| crystal | symmetry | method | result |
|---|---|---|---|
| Mg4AlSbTe4 | I-4 | r2SCAN+rVV10 | calculated Eg 2.31 eV |
| orthorhombic Li₂MgCdTe₂Br₂ | Pmc2₁ | r2SCAN | total magnetic moment per atom 0.00 μ_B/atom |
| rhombohedral K₃LaIrO₆ | R3̄c | PBEsol | formation energy from the elements -1.74 eV per atom |
| orthorhombic Cs₂Ag₂TeS (001) surface | Pmma | HSE06, as a correction to r2SCAN+rVV10 | HSE06 ionization potential 1.87 eV; hybrid-functional (HSE06) electron affinity at the most stable facet 0.05 eV |
| monoclinic ZnTiSiO₅ (111̄) surface | Cc | r2SCAN | E_surf 1.26 J m-2 |
| GdFe15InSi15O48 | P1 | r2SCAN+U | density 4.25 g cm⁻³; E_compound − E_competing phases 22 meV per atom |
| tetragonal SrMgTe₂ | I4/mcm | r2SCAN+rVV10 | density 4.99 g cm⁻³; E_compound − E_competing phases 99 meV per atom; cohesive energy 3.63 eV per atom |
| tetragonal CsCa₃SiAs | P4/nmm | r2SCAN | rigidity modulus 11 GPa; E 29 GPa |